Computed values

1. LuAl3Se6 (P-31c): r2SCAN magnetic moment 0.00 Bohr magnetons per atom
2. Rb2BaPo2 (P-3m1): r2SCAN magnetic moment 0.00 Bohr magnetons per atom
3. Cu3Ba4TlO8 (No. 139): r2SCAN magnetic moment 0.00 Bohr magnetons per atom
4. Cu2CsF7 (No. 26): r2SCAN magnetic moment 0.00 Bohr magnetons per atom